[r2SCAN] Sr2CrPt4Ga3 (P-4m2): EFG V_zz (Sr) = 2.14 ×10²¹ V/m², EFG asymmetry parameter η at the Sr site = 0.50, Sr quadrupolar coupling constant C_Q (absolute value) = 15.8 MHz, highest pure quadrupole resonance frequency of strontium = 2.57 MHz, EFG V_zz (Cr) = 0.21 ×10²¹ V/m², EFG asymmetry parameter η at the Cr site = 0.00
[r2SCAN] Ta2Ru5Si (Pbam): EFG V_zz (Ta) = -7.20 ×10²¹ V/m², EFG asymmetry parameter η at the Ta site = 0.52, Ta quadrupolar coupling constant C_Q (absolute value) = 552 MHz, highest pure quadrupole resonance frequency of tantalum = 115 MHz, EFG V_zz (Si) = 2.46 ×10²¹ V/m², EFG asymmetry parameter η at the Si site = 0.16
[r2SCAN+rVV10] triclinic C10H7BF2N2O2 (P-1): EFG V_zz (B) = -0.125 ×10²¹ V/m², EFG asymmetry parameter η at the B site = 0.96, B quadrupolar coupling constant C_Q (absolute value) = 0.122 MHz, highest pure quadrupole resonance frequency of boron = 0.070 MHz
[r2SCAN] tetragonal SrZnSbH (P4/nmm): EFG V_zz (Sr) = 3.38 ×10²¹ V/m², EFG asymmetry parameter η at the Sr site = 0.00, Sr quadrupolar coupling constant C_Q (absolute value) = 24.9 MHz, highest pure quadrupole resonance frequency of strontium = 4.15 MHz, EFG V_zz (Zn) = -1.34 ×10²¹ V/m², EFG asymmetry parameter η at the Zn site = 0.00